Calculated properties

Crystal & System & Functional & Remark & C 1s BE (vs. E_vac of the adsorbate-free surface, one-point calibration to experiment) [eV] \\
\hline
OH-terminated m-HfO2(-111) (terminal OH: 2.3 nm⁻², bridging OH: 2.3 nm⁻²) & C atom (in C12H29N3Ta; bonded to 2 H, N and C; one of 4 alike) of the adsorbed product of the step O-H* + Ta(NtBu)(NEt2)3 → O-Ta(NtBu)(NEt2)2* + HNEt2, coverage 0.76 per nm² & PBEsol ΔSCF on r²SCAN+rVV10 geometries & its lab check passed, but had no case like this; the product may have lower forms & 290.35 \\
clean α-quartz SiO2(0001), reconstructed with Si–O–Si bridges & C atom (in C3H9Si; bonded to 3 H and Si; one of 3 alike) of the adsorbed product of the step SiMe3(NMe2) → SiMe3* + NMe2*, coverage 0.70 per nm² & PBEsol ΔSCF on r²SCAN+rVV10 geometries & its lab check passed, but had no case like this; the product may have lower forms & 289.58 \\
hydroxylated α-Al2O3(1-102), with 4.1 terminal OH and 4.1 bridging OH per nm² & C atom (in C5H7O2; bonded to H and 2 C) of reacted acetylacetone (enol) (split into C5H7O2 (on Al) and H (on O)), coverage 0.82 per nm² & PBEsol ΔSCF on r²SCAN+rVV10 geometries & other products may be lower & 289.58 \\
hydroxylated (-111) face of monoclinic-phase ZrO2 bearing 4.5 bridging OH groups per square nanometer & C atom (bonded to 3 H and N; C-N 1.47 Å; one of 3 alike) of intact adsorbed Zr(NEtMe)4, coverage 0.75 per nm² & r²SCAN ΔSCF on r²SCAN+rVV10 geometries & its lab check passed, but had no case like this; a bond of the surface opens & 289.64 \\
β-Si3N4 (0001) facet functionalized with NH2 at 6.0/nm² and NH at 6.0/nm² & C atom (in a molecule with no bond to the surface; bonded to 3 H and N; one of 4 alike) of intact adsorbed Mo(NtBu)2(NMe2)2, coverage 0.67 per nm² & HSE06 ΔSCF on r²SCAN+rVV10 geometries & its lab check passed, but had no case like this & 289.90 \\